First-principles data

## stannite Ag₂CdS₄Sn
r²SCAN+rVV10 results
ΔH_f: -0.43 eV atom⁻¹
expt.: Ag2CdS4Sn (phase not stated): formation enthalpy -383.3 kJ/mol (298 K)

## polar orthorhombic HfO₂, interstitial Be (Beᵢ) diffusion, charge state +2
DFT-r2SCAN results
remark: this method missed its lab check
diffusion barrier along [0 0 1]: 0.85 eV

## 3R-MoTe₂, Fe dopant on a Mo site (Fe_Mo)
r²SCAN+rVV10 with HSE06 band edges results
E(+/2+) - E_VBM: 0.14 eV
E_CBM - E(+/2+): 1.10 eV
E(0/+) - E_VBM: 0.18 eV
E_CBM - E(0/+): 1.06 eV
E(-/0) - E_VBM: 0.65 eV
E_CBM - E(-/0): 0.59 eV

## InS in R3m, As dopant on a S site (As_S), at (0, 0, 0.5), Wyckoff 3a
r²SCAN+rVV10 with HSE06 band edges results
E(-/0) - E_VBM: 0.32 eV
E_CBM - E(-/0): 1.34 eV

## (011) AsSc₅Se₄ surface in Immm, half a layer of Sc termination above Se, Sc, Se, Sc and As
DFT-r2SCAN results
γ_surf: 0.82 J/m^2

## 1T-ZrS2 in P-3m1, Nd on Zr's site, in the growth that favours it most
r²SCAN+rVV10 with HSE06 band edges results
formation energy with the Fermi level at midgap: 1.63 eV

## Bi₂FeO₆ in P4₂/mnm
r²SCAN+U results
magnetic moment at the Fe site: 3.97 Bohr magnetons

## P₈Sr₅ in C2/m, O dopant on a P site (O_P), 4i site at (0.29, 0, 0.74)
DFT-HSE06 results
E(-/+) - E_VBM: 1.35 eV
E_CBM - E(-/+): 0.52 eV

## zincblende GaSb, interstitial S (Sᵢ) diffusion, charge state 0
RPA+ on HSE06's orbitals results
remark: The final single points moved r2SCAN's barrier by -0.23 eV, so it depends on the k-points, or on which electronic state a run finds
activation energy for 3D migration: 0.82 eV

## Ba8In8O19 in Cm, C on O's site, site 4b at 0.28 0.39 0.22, in the growth that favours it most
r²SCAN with HSE06 band edges results
formation energy E_f of the defect with charge -2 for a Fermi level at the top of the valence band: 9.02 eV

## WC-type ZrSe in P-6m2, (10-10) surface, ending in Zr over Se
DFT-r2SCAN results
work function Φ: 4.23 eV

## HfO₄Zr in Pc, Ga dopant on a Hf site complexed with a Si dopant on a Hf site (Ga_Hf–Si_Hf), modeled as an ordered alloy
DFT-HSE06 results
spin magnetic moment in the 0 charge state: 1 Bohr magnetons
spin magnetic moment in the -1 charge state: 0 Bohr magnetons

## B-O₅Ta₂, H interstitial (Hᵢ)
r²SCAN with HSE06 band edges results
unpaired-electron count n_unp at a net charge of +1: 0.00
unpaired-electron count n_unp at a net charge of 0: 1
unpaired-electron count n_unp at a net charge of -1: 0.00

## Ge₂HfO₆ in C2/c, F dopant on an O site (F_O), at (0.13, 0.49, 0.95), Wyckoff 8f, defect E_form minimized over allowed chemical potentials
r²SCAN with HSE06 band edges results
remark: further charges may be stable
formation energy E_f of the defect with charge +1 for a Fermi level at the top of the valence band: -2.71 eV
formation energy E_f of the defect with charge 0 for a Fermi level at the top of the valence band: 2.20 eV
formation energy E_f of the defect with charge -1 for a Fermi level at the top of the valence band: 5.26 eV

## (130) InLiO₈W₂ surface in C2/c, O (out of LiO) termination above half a layer of O, half a layer of In₂W₂O₂, O, half a layer of O, O, O, Li (out of LiO) and WO, from the bulk band edges
DFT-r2SCAN results
conduction band minimum below the vacuum level: 5.02 eV

## (100) FO₃SeY surface in P2₁/m, F termination above Se, from the bulk band edges
DFT-r2SCAN results
ionization potential: 7.47 eV